Computed values

According to r²SCAN+rVV10, the reaction Si-N + H2O → Si-OH + H-N of one molecule with one Si-N bond in amorphous Si2N2O (at one 1.79 Å bond picked for a low transition state, with the attacked Si bonded to 4 N, and the leaving N to 3 Si at angles of 93° and 156° to the bond) (remark: this method missed its lab check on reaction energies; a learned potential made the glass) has a reaction energy (from the free gas and the empty glass, negative if favourable) of -1.20 eV.

According to RPBE//rev-vdW-DF2, the surface reaction CH3C(CH)O_ads → CH3CO_ads + CH_ads over Ir(211) (remark: not checked against measurements) has a reaction energy (each species adsorbed separately) of -0.51 eV.

According to RPBE//rev-vdW-DF2, the formation of MoN* and HI* from Mo(HI)N* on the Mo/N-terminated (001) facet of β-phase Mo2N (remark: this method puts whole depositions too far uphill) has a reaction energy (each species adsorbed separately) of 0.43 eV.

According to rev-vdW-DF2 on r²SCAN+rVV10 geometries, the reaction P-O + H2 → P-H + H-O of one molecule with one P-O bond in borophosphosilicate glass with a 3:2:14 molar ratio of boron to phosphorus to silicon (model composition Si28B6P4O75) (single reaction site chosen for low E_product, 1.57 Å bond, first shell of attacked P: 4 O, of leaving O: 1 P and 1 Si, θ(P–O–Si) = 163°) (remark: the same calculation in r2SCAN+rVV10 missed its lab check on reaction energies; the glass is a bond-switching model) has a reaction energy (from the free gas and the empty glass, negative if favourable) of -0.14 eV.

At the optB88-vdW//rev-vdW-DF2 level, the reaction Ti(N(CH3)2)4* → Ti(N(CH3)2)3* + N(CH3)2* on Al-terminated γ-TiAl(110) (remark: this method puts whole depositions too far uphill) shows a reaction energy (each species adsorbed separately) of -1.21 eV.

According to RPBE//rev-vdW-DF2, the H-transfer step CH3CH2OH(ad) + hfac(ad) → CH3CH2O(ad) + hfacH(ad) on the (111) facet of Cu (Hhfac: hexafluoroacetylacetone (enol), hfac: hexafluoroacetylacetonate) (remark: not checked against measurements) has a reaction energy (each species adsorbed separately) of -0.18 eV.

According to RPBE//r²SCAN+rVV10, the reaction SiH2(g) → SiH2* (addition to dangling bonds; the Si atom bridges the two sites) at two bonded surface atoms (bare Si and bare Si) on otherwise H-saturated Si(110) (slab model with a 1.25 nm² lateral cell) (remark: not checked against measurements; a structure isn't fully relaxed) has a reaction energy (from the separated reactants to the product) of -2.77 eV.

According to RPBE//r²SCAN+rVV10, the etch step *RuCl3 + *Cl → RuCl4(g) (the Ru is an adatom, and takes Cl from the terrace) on Ru(0001) bearing 1.0 terrace Cl per nm² (periodic surface cell, 1.01 nm² in area) (remark: not checked against measurements; the initial surface has a lower form) has a reaction energy (to the adsorbed product in its lowest form found) of 0.02 eV.

At the optB88-vdW//rev-vdW-DF2 level, the reaction Ir(acac)* → Ir* + acac* on Si-terminated IrSi(011) (axes b < a < c) (acac: acetylacetonate) (remark: this method puts whole depositions too far uphill) shows a reaction energy (each species adsorbed separately) of 0.24 eV.

According to RPBE//rev-vdW-DF2, SiClI3(ads) → SiI3(ads) + Cl(ads) on Si-terminated TaSi2(10-12) (remark: not checked against measurements) has a reaction energy (each species adsorbed separately) of -1.08 eV.

According to HSE06-D3(BJ)//r²SCAN+rVV10, the reaction O-H* + Ru(tmm)(CO)3 → O-Ru(CO)3(tmm·H)* (Ru(tmm)(CO)3 = tricarbonyl(trimethylenemethane)ruthenium) at a full inhibitor layer of trimethoxy(propyl)silane (bound by Si(nPr)(OMe)3 + H* → SiC5H13O2* + CH4O; 2.8 per nm²), less one molecule per cell, on amorphous SiO2 with 4.1 OH per 100 Å² of surface (1.45 nm² of surface per supercell) (remark: not checked against measurements; one patch of a glass that a learned potential made; the slab has a lower form) has a reaction energy (from the separated reactants to the adsorbed products) of -0.22 eV.

At the rev-vdW-DF2 level, the decomposition of surface-bound CH2CNC to surface-bound CH2C and CN on aluminum-terminated RuAl(100) (remark: not checked against measurements) shows a reaction energy (each species adsorbed separately) of -0.19 eV.

At the HSE06-D3(BJ)//r²SCAN+rVV10 level, the etch step CHF3(g) → CHF (on 1 N) + 2 F (each on 1 Si), with the surface's Si-N parted (CHF3 breaking its C-F bond) on uncovered (0001) surface of beta-phase Si3N4 (simulation box with 1.50 nm² in-plane area) (remark: not checked against measurements; the surface is metastable, as it has a lower form) shows a reaction energy (from the separated reactants to the product) of -5.42 eV.

At the rev-vdW-DF2//r²SCAN+rVV10 level, the etch step (*Ge)(*GeF)(*Si)SiF + F(g) → (*Ge)(*Si)SiF2 + *GeF• (F• breaking the Si-Ge dimer bond, from the Si side) on Si0.5Ge0.5(100)(2×1) with one F per dimer atom (four-coordinate silicon site, initial bond distances 1.59 Å to fluorine, 2.36 Å to silicon, 2.39 and 2.47 Å to germanium, 1.22 nm² cell) (remark: not checked against measurements; one random arrangement of the alloy) shows a reaction energy (from the separated reactants to the product) of -4.70 eV.

According to r²SCAN+rVV10, the reaction MoOCl4 → MoOCl3* + Cl* at a full inhibitor layer of bis(dimethylamino)dimethylsilane (bound by SiMe2(NMe2)2 → SiC4H12N* + C2H6N*; 1.3 per nm²) on clean W(110) (1.48 nm² of surface per supercell) (remark: not checked against measurements; other bonds change too) has a reaction energy (from the separated reactants to the adsorbed products) of -5.40 eV.

According to RPBE//rev-vdW-DF2, the surface reaction Al(CH3CH(CH2)CH3)2(ads) + RhCl3(ads) → Al(CH3CH(CH2)CH3)2Cl(ads) + RhCl2(ads) on Al/Rh-terminated RhAl(110) (remark: this method puts whole depositions too far uphill; an adsorbate has partly split) has a reaction energy (each species adsorbed separately) of -0.90 eV.